Simulation summary

According to GGA-PBEsol, aluminum-site germanium (site 2 of 2) in alpha-lithium hexahydroaluminate (1 out of 4) has a calculated largest energy gap near the Fermi level of 1.724 eV and a calculated energy separation between the highest filled and lowest empty states of 0.000 eV.
According to LDA, the (0001) surface of CrSn2 [P6422] (9.9 Å film) has a magnetic moment of 0.83 μB per atom.
According to PET-MAD-S 1.6 (machine-learned potential), a neutral Mo interstitial in TiMoN [P31m] (27-atom cell, from the pure elements) has a ΔE_f of 6.45 eV.
At the PBE+D3(BJ) level, WMo2VS6O2 [Cm] shows an average distance d_avg from S to the 3 nearest atoms of 2.386 angstrom and an average distance d_avg from O to the 3 nearest atoms of 2.027 angstrom.